Calculated properties

OH-bearing amorphous InGaZnO4 in reconstructed form, with HCl added at 3.4 per nm², recoil ejection of ZnCl from the surface, ZnCl recoiling as a unit along the outward normal, bound to the surface by 2 Zn–O bonds, its Zn initially 1.08 Å below the uppermost atom, 1.16 nm² supercell at 0 K
functional: r2SCAN molecular dynamics
remark: not checked against measurements; a learned potential made the glass
outward kinetic energy left to the ZnCl(OH) once it has escaped (estimated after a recoil of 5.585 eV): 0.56 eV
outward kinetic energy left to the ZnCl(OH) once it has escaped (estimated after a recoil of 8.916 eV): 3.57 eV